ZnBeTe2 (I-42d)
functional: r2SCAN meta-GGA
energy of formation: -0.51 eV/atom

zinc-blende ZnPo
functional: r²SCAN+rVV10
bulk modulus: 45 GPa

MnAlGe (Imm2)
functional: r2SCAN meta-GGA
largest atomic moment: 2.90 μB
magnetisation: 0.00 T
size of the spin polarisation at Fermi level: 0.00 %
lead of parallel spins over the best other order: -184 meV per magnetic atom
lab value: MnAlGe (Cu2Sb type, P4/nmm): ordered moment = 1.7 μB (for Mn, M(I) site); MnAlGe (P4/nmm): saturation magnetisation = 0.36 T

Hf2ReB2 (P4/mbm)
functional: DFT (PBEsol)
volume: 12.7 Å³/atom

rock-salt CaPo, temperature: 300, bands: hse06, carriers: electrons, doping: 19
functional: r²SCAN's bands fitted to HSE06's (with spin-orbit coupling)
band gap of the bands used, in HSE06 with spin-orbit coupling: 1.21 eV

LaMg5Sb9Se9S11 (P1)
functional: MPB, on r²SCAN with the gap of HSE06
least pitch of two waveguides at 1310 nm: 1090 nm

Tc (Im-3m), no spin
functional: r²SCAN+rVV10
energy of formation: 0.23 eV/atom

TiO2 (Pbcn)
functional: r²SCANh
calculated least direct gap: 3.60 eV
density: 4.33 g/cm³
energy above competing phases: 17 meV/atom
lab value: TiO2 (anatase, I41/amd): smallest direct gap = 3.5 eV; TiO2 (tetragonal 4/mmm): density = 4250 kg/m³ (single crystal)

AcAs (Fm-3m), temperature: 300, bands: hse06, carriers: electrons, doping: 19
functional: r²SCAN's bands fitted to HSE06's (with spin-orbit coupling)
band gap of the bands used, in HSE06 with spin-orbit coupling: 0.26 eV

TlPdF5 (P2_12_12_1)
functional: HSE06 hybrid DFT
calculated least direct gap: 1.96 eV

Ni4Ru2Rh (I4/mmm)
functional: r2SCAN meta-GGA
density: 10.75 g/cm³
energy above competing phases: 137 meV/atom
cohesive energy: 5.10 eV/atom
states at Fermi level: 1.16 per eV per atom

Nd3Ga5O12 garnet
functional: HSE06 hybrid DFT
remark: 4f levels left out
calculated band gap: 4.95 eV

Ba3Zn7O10 (Cmc2_1)
functional: a fit to the RPA's screening (on r²SCAN's bands)
inverse range of the screening: 1.37 Å⁻¹

VSi2 (F222), (102) face
functional: r2SCAN meta-GGA
work function: 4.81 eV
lab value: VSi2 (P6222): work function = 3.2 eV (298 K)

Li3Ni7TiO11 (P1)
functional: harmonic phonons (r²SCAN, with PBEsol+U's Born charges)
lowest optical phonon at Γ (negative if imaginary) by r2SCAN: 150 cm⁻¹
highest phonon at Γ without the LO shift by r2SCAN: 642 cm⁻¹
lowest phonon among the waves that double the cell (negative if imaginary) by r2SCAN: 82 cm⁻¹
most imaginary phonon (negative, or 0 if there is none) by r2SCAN: 0 cm⁻¹
top of the phonon spectrum by r2SCAN: 658 cm⁻¹
mean phonon frequency by r2SCAN: 342 cm⁻¹

HfNb8Cd9 (Amm2)
functional: r2SCAN meta-GGA
energy of formation: 0.05 eV/atom